Computed values

Compound & Space group & Case & Theory & Remark & Result \\
\hline
Mo & Im-3m & In on Mo's site at the 1/2⟨111⟩ screw dislocation, Burgers vector 1/2⟨111⟩, line along ⟨111⟩, one defect per 8.1 Å of line & PBEsol & - & bulk value of the shortest In bond length 2.77 Å; Lowdin charge of In, bulk -0.80 e \\
an extra In atom in hydrogenated amorphous silicon nitride (SiN:H) with 20% H & - & charge +2, mean over cells' lowest sites & r2SCAN & this method missed its lab check; the glass is a bond-switching model; the guest binds to a flaw of the glass in some cells & nearest-neighbour distance from In 2.23 Å \\
hexagonal aluminum nitride & P6$_3$mc & In substituting for Al at an a-type threading edge dislocation (TED), Burgers vector 1/3⟨11-20⟩, line along [0001], glide plane (1-100), core structure: 4 ring, one defect per 10.0 Å of line & r2SCAN & - & d$_{NN}$(In) at the dislocation core, q = 0 2.26 Å; Löwdin Q(In), core site, charge state 0 1.01 e; distance of the lowest-energy site from the dislocation core centre, charge state 0 0.4 Å; ΔV/V (Voronoi) of its most favorable site in the clean core (q = 0) 8.5 % \\
an extra In atom in amorphous SiO2 of ordinary density, built by bond switching & - & charge +2, mean over cells' lowest sites & r2SCAN & this method missed its lab check; the glass is a bond-switching model & nearest-neighbour distance from In 2.25 Å \\
amorphous BN (sp²-bonded) containing one interstitial In atom & - & charge state +1, averaged over the lowest-energy site in each cell & r2SCAN & this method missed its lab check; the glass is a bond-switching model & nearest-neighbour distance from In 2.53 Å \\
an extra In atom in amorphous Si3N4 & - & charge +3, mean over cells' lowest sites & r2SCAN & this method missed its lab check; a learned potential made the glass; the guest binds to a flaw of the glass in some cells & nearest-neighbour distance from In 2.08 Å \\
interstitial In atom in fluorinated silicate glass (SiOF) containing 7% F & - & charge state +2, averaged over the lowest-energy site in each cell & r2SCAN & this method missed its lab check; the glass is a bond-switching model & nearest-neighbour distance from In 2.25 Å \\
GaN & P63mc & In on Ga's site at the threading screw (c-type) dislocation, Burgers vector [0001], line along [0001], lowest core structure found, one defect per 10.4 Å of line & r2SCAN & - & d$_{min}$(In–X) in bulk, X = any neighboring atom, charge state 0 2.11 Å; net charge on the indium atom from Löwdin population analysis, for the bulk defect with total charge 0 0.99 e; relaxation volume in the bulk, charge state 0 7.5 Å3 \\
extra In atom in porous organosilicate dielectric (SiCOH) with 2 CH3 : 3 Si & - & charge state +1, averaged over the lowest-energy site in each cell & r2SCAN & this method missed its lab check; the glass is a bond-switching model & nearest-neighbour distance from In 2.65 Å \\